Task: estimate the HSE result for a V_O–H pair near the orthorhombic Hf0.5Zr0.5O2(100)/amorphous SiO2 heterointerface (depth into orthorhombic Hf0.5Zr0.5O2 from interface 2: 0.3 Å) (remark: one site in one model; shallow levels aren't counted; the passivant doesn't stay bonded at the defect; a nearby site is lower; a lower state of another sort isn't counted; includes a wider rearrangement of the stack; its depth differs with its charge).
Answer: lowest-energy charge state with the Fermi level at the valence-band maximum of orthorhombic Hf0.5Zr0.5O2 3 e and stable charge state with the Fermi level at the CBM of orthorhombic Hf0.5Zr0.5O2 1 e

Q: What does LAK on r2SCAN geometries give for a Zn atom (bonded to 4 O and 1 H; to 5 O without the defect; 1.75 Å from the defect) at an O vacancy with one H 2.6 Å away (charge -1; as H on metal; the missing O was bonded to 1 In, 1 Ga and 1 Zn; the metals nearest to the vacant site are In at 1.5 Å, Ga at 1.6 Å, Ga at 2.6 Å, Ga at 3.5 Å and Ga at 3.6 Å) in InGaZnO4 in the amorphous phase (remark: such values missed their lab check; a learned potential made the glass; the structure isn't a minimum in HSE06; metals trap two of the electrons, and in HSE06 such forms are almost never as stable as charge +1)?
A: The C_Q(⁶⁷Zn) is 7.4 MHz.

Task: estimate the r2SCAN+rVV10 result for SrZrO3 perovskite with 2 Nb on Zr sites and 1 strontium vacancy per 8 f.u. (lowest-energy config. found, stress = 0, SG P1, pseudocubic a ≤ b ≤ c) (remark: not checked against measurements).
Answer: a-axis lattice constant 4.058 angstrom, unit cell parameter b 4.064 angstrom, unit-cell dimension c 4.078 angstrom, cell volume divided by the number of formula units 67.25 Å^3, average cation–anion–cation bond angle between linked octahedra 159.3 ° and maximum deviation of the cell angles from 90° 0.2 °

Q: What does GGA-PBEsol give for the band of the bend of IrH bonded to 9 Ir (the lower in wavenumber of 2 such; one mode per cell) at the reacting site after the step Pt(MeCp)Me3 → C9H15Pt* + H* (Pt(MeCp)Me3 dissociates at a C-H bond of the ring's methyl) on Ir(111) with fcc-site O at one-quarter-monolayer coverage in a (2×2) arrangement (1.0 nm² supercell) (remark: not checked against measurements; the product may have lower forms)?
A: The infrared intensity per cell for polarization perpendicular to the surface is 0.0 km/mol.

Q: What does rev-vdW-DF2 give for the reaction Rh(cod)(Cp)* → Rh(cyclo[CH2CH2CHCHCH2CHCHCH])(Cp)* + H* on Rh(100) (cod: 1,5-cyclooctadiene)?
A: The dTS(C-H), breaking bond is 1.51 angstrom, the imaginary frequency of the transition state (magnitude, rigid slab) is 771 cm-1, the net adsorbate charge at the transition state from Bader analysis is 0.16 e and the ΔZPE‡ (forward) is -0.13 eV.

Q: What does PBEsol on HSE06 geometries give for Mg substituting for Al (Mg_Al) in alpha-Al2O3 (charge +1, spin 1, about C1 symmetry, nucleus: Al with 6 O at 1.83 to 1.99 Å, 6.6 Å from the atom with the most spin)?
A: The ²⁷Al CQ is -2.93 MHz and the integrated spin magnetization in the atom's Voronoi volume is -0.004 electrons.

Q: What does r2SCAN ΔSCF give for an O atom (neighbours Ga at 1.93 Å (which has 5 O), Zn at 1.97 Å (4 O), Ga at 1.98 Å (4 O), Zn at 2.08 Å (4 O); 2.44 Å from the defect) at interstitial H (charge -1; as H on metal; nearest metals Zn at 1.7 Å, Ga at 1.7 Å, Ga at 2.8 Å, Ga at 3.0 Å and Ga at 3.4 Å) in amorphous oxide of Ga and Zn in the atomic ratio 2:1 (remark: not checked against measurements; a learned potential made the glass; usually not the lowest form at this charge; without the cell's charged background, about 0.2 eV higher per unit of positive charge)?
A: The ΔEB(O 1s) with respect to the pristine-film O average is -0.15 eV.

Q: What does GGA-PBEsol give for CaCuSn (space group Imm2, No. 44) (geometry optimized at the r²SCAN level, axis convention a < c < b)?
A: The ρλ along the a axis at constant λ is 16.4 ×10⁻¹⁶ Ω m², the b-axis ρ₀λ figure of merit in the constant-mean-free-path approximation is 39.6 ×10⁻¹⁶ Ω m², the c-axis ρ₀λ figure of merit in the constant-mean-free-path approximation is 38.1 ×10⁻¹⁶ Ω m² and the ρλ product (constant mean free path, from the direction-averaged conductivity) is 26.7 ×10⁻¹⁶ Ω m².

Q: What does r2SCAN+rVV10 give for a C atom (bonded to 3 H and C; one of 8 alike) of intact adsorbed Hf(OiPr)4 on bare Ru(0001) (coverage 0.63 per nm²)?
A: The shortest C-H bond distance is 1.09 angstrom, the d_max(C–H) is 1.10 angstrom, the interatomic distance between bonded C atoms is 1.52 angstrom and the z − z(top heavy atom of the adsorbate-free surface) is 3.4 angstrom.

Task: estimate the PBE0-D3(BJ)/SMD//B3LYP-D4 result for the aqueous cleavage of the Si-O bond of Si(OH)2F-OSiH3 (a cluster model of SiO2) by water (2 further explicit waters, in pure water, associative path) (remark: this method missed its lab check; in ωB97M-V/SMD it lies below a neighboring minimum, so is no barrier from that side).
Answer: G(TS2) − G(separated reactants) for H transfer at 25 °C 54.3 kJ mol⁻¹ and Gibbs free energy of TS3 (H transfer) relative to the separated reactants at 25 °C 52.3 kJ mol⁻¹

Q: What does ωB97M-V//PBE0-D3(BJ) give for the gas-phase reaction Ru(CO)4(py) → Ru(CO)4 + pyridine (py: pyridine) (remark: this method missed its lab check)?
A: The ΔGr at 500 K and 1 bar is 18 kJ mol⁻¹.

Task: estimate the RPBE//rev-vdW-DF2 result for Al(CH2CHCH2)(C2H5) adsorbate on Ni2Al3(10-11), Al-terminated (remark: the same calculation in rev-vdW-DF2 missed its lab check).
Answer: formation energy referenced to solid Al and gas-phase CH4 and H2 4.25 eV

Q: What does DD-PBE0 on HSE06 geometries give for S substituting for O (S_O) in m-ZrO2 (charge +1, spin 1/2, on the O site with 3 Zr at a mean 2.09 Å, about C1 symmetry, nucleus: Zr with 6 O at 2.06 to 2.27 Å and 1 S at 2.45 Å, 2.45 Å from the atom with the most spin) (remark: this charge is never the stable one; the isotropic part lacks core polarization)?
A: The anisotropic component (A∥ − A_iso)/2 of the ⁹¹Zr hyperfine tensor is -3.18 MHz.

Q: What does B3LYP-D4/C-PCM give for the first transition state in the aqueous cleavage of the In-O bond of [In(OH)3-OSi(OH)3]⁻ (a cluster model of a silicate of In) by HF2⁻ (3 further explicit waters, etchant at 1 mol/L, a path on which the metal first binds the new group; at this point: In-F forms) (remark: continuum solvation is poor at so high a charge)?
A: The imag. freq. (abs. value) is 65 cm-1.

Q: What does r2SCAN+rVV10 give for (Sc, Ta) co-doped BaZrO3 perovskite (1 Sc and 1 Ta on Zr sites per 8 f.u.) (lowest-energy arrangement identified, zero stress, space group P4/mmm) (remark: not checked against measurements; its symmetry isn't settled)?
A: The Zr-site ECoN is 6, the maximum deviation of zirconium from its ideal crystallographic position is 0.00 angstrom, the mean distance between tantalum and its coordinating neighbours is 2.004 angstrom, the minimum first-shell bond length R_min of Ta is 1.985 angstrom, the Ta-site ECoN is 6 and the maximum deviation of tantalum from its ideal crystallographic position is 0.00 angstrom.

Q: What does r2SCAN with a full core hole give for an O atom (neighbours Zn at 1.98 Å (which has 4 O), In at 2.06 Å (5 O), In at 2.10 Å (5 O); 2.53 Å from the defect) at an O vacancy (charge 0; the missing O was bonded to 2 In and 2 Zn; nearest metals In at 2.0 Å, Zn at 2.0 Å, Zn at 2.1 Å, In at 2.4 Å and Zn at 3.4 Å) in amorphous oxide of In and Zn in the atomic ratio 1:2 (1 eV line broadening, absolute energy scale set by the measured peak of ZnO) (remark: such values missed their lab check; a learned potential made the glass; it may ionize in a larger cell)?
A: The onset energy of the oxygen K-edge NEXAFS spectrum at the 0.25 Mb level is 530.95 eV, the O K-edge XAS intensity-weighted average energy (IWAE, 528–548 eV) is 538.15 eV, the energy of the 1st of 3 peaks in the oxygen K-edge X-ray absorption spectrum is 532.7 eV, the photon energy of O K-edge absorption peak 2 of 3 is 537.2 eV and the O K-edge XAS peak energy E_peak (3rd of 3) is 542.4 eV.